We ran MS2 on Cs2SiH6 [Fm-3m, No. 225] (-2% [001] uniaxial strain) and found that its E_strain is 0.713 meV atom⁻¹ and its uniaxial normal stress (compression negative) is -0.443 GPa.
When C6H14AgN4O12 [P-1, No. 2] (ε_biax = +1% in the (001) plane) is calculated with rVV10, the E_strain is 0.278 meV atom⁻¹ and the ⟨σ∥⟩ (tension positive) is 0.479 GPa.
We ran EAM (force field) on gamma TiAl (-1% [001] uniaxial strain) and found that its E_strain is 0.663 meV atom⁻¹ and its uniaxial normal stress (compression negative) is -1.239 GPa.
When Cd2ZnS2Te [P3m1, No. 156] (+0.75% [1-100] uniaxial strain) is calculated with PBEsol, the E_strain is 0.110 meV atom⁻¹ and the uniaxial normal stress (compression negative) is 0.307 GPa.
We ran r2SCAN+rVV10 on ordered GeSe0.25Te0.75 [Pm, No. 6] (+0.8% [100] uniaxial strain) and found that its E_strain is 8.894 meV atom⁻¹ and its uniaxial normal stress (compression negative) is 0.689 GPa.
When SrTaO3 [I4/mcm, No. 140] (+1.5% [110] uniaxial strain) is calculated with SevenNet-l3i5 (machine-learned potential), the E_strain is 2.464 meV atom⁻¹ and the uniaxial normal stress (compression negative) is 3.907 GPa.
When Ti2Sn3S5Se5 [Cm, No. 8] (ε_biax = +3% in the (001) plane) is calculated with PET-OMat-S+D3(BJ) (machine-learned potential), the E_strain is 13.99 meV atom⁻¹ and the ⟨σ∥⟩ (tension positive) is 3.274 GPa.
We ran MACE-MPA-0 (machine-learned potential) on tetragonal Sr3Ru2O7 (+2% biaxial (110) strain at constant perpendicular cell length) and found that its E_strain is 9.872 meV atom⁻¹ and its ⟨σ∥⟩ (tension positive) is 5.559 GPa.
When Cu2HgSnTe4 [I-42m, No. 121] (+1.2% [001] uniaxial strain) is calculated with SOGGA, the E_strain is 0.415 meV atom⁻¹ and the uniaxial normal stress (compression negative) is 0.407 GPa.
We ran EAM (force field) on Ta2MoPd9 [P4/mmm] (+1.2% biaxial strain in the (001) plane) and found that its E_strain is -0.200 meV atom⁻¹ and its ⟨σ∥⟩ (tension positive) is -0.637 GPa.
We ran MS0 on PoSe3 [Im-3m, No. 229] (+2.25% biaxial (001) strain at constant perpendicular cell length) (remark: doubtful) and found that its E_strain is 11.23 meV atom⁻¹.
When Pb3Sn3Se4Te2 [C2/m] (+2.25% shear strain between [010] and [001]) is calculated with PET-OMAD-S (machine-learned potential), the E_strain is 0.447 meV atom⁻¹ and the shear stress σs is 0.221 GPa.
We ran mBEEF on Mn3Ge [Pm-3m, No. 221] (+1.5% [001]/[110] shear strain) (remark: doubtful) and found that its E_strain is 0.511 meV atom⁻¹ and its shear stress σs is 1.240 GPa.
We ran BEEF-vdW on In3S4 [Cmmm, No. 65] (-3% axial strain along [010] at fixed cross-section) (remark: doubtful) and found that its E_strain is 7.448 meV atom⁻¹.
When Ni12AlSi3 [P4/mmm, No. 123] (+1.5% [001] uniaxial strain) is calculated with PET-OMat-S (machine-learned potential), the E_strain is 1.451 meV atom⁻¹ and the uniaxial normal stress (compression negative) is 2.906 GPa.
We ran WC on chalcopyrite AgAlSe2 (-1.6% [110] uniaxial strain) and found that its E_strain is 1.053 meV atom⁻¹ and its uniaxial normal stress (compression negative) is -0.854 GPa.